Mg3ZnTi2O8 (R-3m) was studied in rigid-ion Morse (force field), where its C44 equals 68.82 GPa, its ν_VRH equals 0.293, its v_L (polycrystal) equals 8.123 km/s, its transverse wave speed c_T in a polycrystalline solid equals 4.396 km/s and its θ_D^el equals 662.2 K.
MoZrTa₂P₄ (P3m1) was studied in PET-MAD-S 1.6 (machine-learned potential), where its C44 equals 154.8 GPa, its ν_VRH equals 0.210, its v_L (polycrystal) equals 5.902 km/s, its transverse wave speed c_T in a polycrystalline solid equals 3.576 km/s and its θ_D^el equals 466.8 K.
NbZrCN (P4/mmm) was studied in PET-OMAD-S (machine-learned potential), where its C44 equals 105.0 GPa, its ν_VRH equals 0.260, its v_L (polycrystal) equals 7.727 km/s, its transverse wave speed c_T in a polycrystalline solid equals 4.401 km/s and its θ_D^el equals 646.3 K.
Within PET-OMAD-S (machine-learned potential), CuSiAsS (R3m) is found to have a C44 of 30.90 GPa, a ν_VRH of 0.301, a v_L (polycrystal) of 5.487 km/s, a transverse wave speed c_T in a polycrystalline solid of 2.927 km/s and a θ_D^el of 366.6 K.
Within PET-MAD-S 1.6 (machine-learned potential), Bi₃PdZr₂ (P4̄m2) is found to have a C44 of 17.83 GPa, a ν_VRH of 0.344, a v_L (polycrystal) of 3.418 km/s, a transverse wave speed c_T in a polycrystalline solid of 1.666 km/s and a θ_D^el of 192.4 K.
Within PET-OMat-S (machine-learned potential), Zn₂RhY₃ (P4/mmm) is found to have a C44 of 28.41 GPa, a ν_VRH of 0.336, a v_L (polycrystal) of 4.074 km/s, a transverse wave speed c_T in a polycrystalline solid of 2.026 km/s and a θ_D^el of 241.8 K.
Within PET-OMat-S (machine-learned potential), Hf3Zn2In (P4/mmm) is found to have a C44 of 66.11 GPa, a ν_VRH of 0.320, a v_L (polycrystal) of 3.751 km/s, a transverse wave speed c_T in a polycrystalline solid of 1.930 km/s and a θ_D^el of 240.0 K.
Within PET-OMAD-S (machine-learned potential), WHfGe₂Si₂ (P4mm) is found to have a C44 of 134.4 GPa, a ν_VRH of 0.229, a v_L (polycrystal) of 5.404 km/s, a transverse wave speed c_T in a polycrystalline solid of 3.203 km/s and a θ_D^el of 425.6 K.
Within PBEsol, AgMg₃Ca₂ (R3̄m) is found to have a C44 of 20.81 GPa, a direction-averaged ω_p of 5.158 eV, an unscreened plasma energy in the basal plane of 5.187 eV, a c-axis Drude plasma frequency of 5.099 eV, an orientationally averaged ρλ figure of merit of 13.76 10⁻¹⁶ Ω m² and a ρλ figure of merit for basal-plane transport of 13.44 10⁻¹⁶ Ω m².
Within PET-OMAD-S (machine-learned potential), Mg2CdO3 (P-3m1) is found to have a C44 of 90.32 GPa, a ν_VRH of 0.240, a v_L (polycrystal) of 7.080 km/s, a transverse wave speed c_T in a polycrystalline solid of 4.142 km/s and a θ_D^el of 623.2 K.
AlAgAuY (F4̄3m) was studied in PBEsol, where its C44 equals 11.86 GPa, its direction-averaged ω_p equals 5.122 eV, its orientationally averaged ρλ figure of merit equals 14.04 10⁻¹⁶ Ω m², its ν_VRH equals 0.440, its v_L (polycrystal) equals 3.666 km/s and its transverse wave speed c_T in a polycrystalline solid equals 1.203 km/s.
SnNaAs (P6₃mc) was studied in PET-OMat-S+D3(BJ) (machine-learned potential), where its C44 equals 14.58 GPa and its ν_VRH equals 0.236.
Within PET-MAD-S 1.6 (machine-learned potential), WV₄ (R3̄m) is found to have a C44 of 50.19 GPa, a ν_VRH of 0.378, a v_L (polycrystal) of 4.769 km/s, a transverse wave speed c_T in a polycrystalline solid of 2.112 km/s and a θ_D^el of 293.9 K.
Within SevenNet-0 (machine-learned potential), InCd₂CuS₄ (I4̄2m) is found to have a C44 of 23.74 GPa, a ν_VRH of 0.357, a v_L (polycrystal) of 4.067 km/s, a transverse wave speed c_T in a polycrystalline solid of 1.917 km/s and a θ_D^el of 222.6 K.
Within SevenNet-l3i5 (machine-learned potential), Sn₂InPdBa (I4mm) is found to have a C44 of 16.08 GPa, a ν_VRH of 0.380, a v_L (polycrystal) of 3.265 km/s, a transverse wave speed c_T in a polycrystalline solid of 1.436 km/s and a θ_D^el of 158.8 K.
K4CdP2 (R-3m) was studied in PBEsol, where its C44 equals 5.84 GPa, its Γ-point frequency of the computational cell's topmost phonon branch equals 344.4 cm⁻¹, its ν_VRH equals 0.288, its v_L (polycrystal) equals 3.625 km/s, its transverse wave speed c_T in a polycrystalline solid equals 1.979 km/s and its θ_D^el equals 200.6 K.